Simulation summary

Formula  Symmetry  Case  Functional  Remark  E_surf [J/m2]
ZnSnSb2  Pmma  (101) surface  r2SCAN+rVV10  -  0.64
Mn2WF7  C2  (100) surface  r2SCAN+U  -  0.44
monoclinic K2Mo2O7  C2/c  (100) slab  r2SCAN  -  0.17
SrBr2  Pnma  (301) surface  r2SCAN  -  0.17
BiFeO3  P63cm  (10-10) surface  r2SCAN+rVV10  -  0.51
tetragonal ordered V3In0.5Ga0.5  P4/mmm  (210) slab  r2SCAN  may be polar  2.32
trigonal Ca4Y2Mn3Al9  P-3m1  (0001) slab  r2SCAN  -  1.12
NaY3Fe4Sn12  Pm-3n  (110) surface  r2SCAN  -  0.67
Ca2Y2MnFeZr2O12  Cc  (110) surface  r2SCAN  may be polar  1.31
orthorhombic SrSi2  Pnma  (001) slab  r2SCAN  -  0.54
triclinic Ag2CrCO2F6  P-1  (001) slab  r2SCAN  -  0.08
K3BaNb4O12  Im-3m  (100) surface  r2SCAN  -  1.01
orthorhombic MnPdGe  Pnma  (100) slab  r2SCAN  -  1.11
Cr2Se2IBr  P3m1  (10-13) surface  r2SCAN+rVV10  may be polar  0.53
monoclinic LiLa3HfTiO9  P21/c  (10-1) slab  r2SCAN  -  1.25
Rb2Pt3TiI6Cl6  P-1  (212) surface  r2SCAN  -  0.09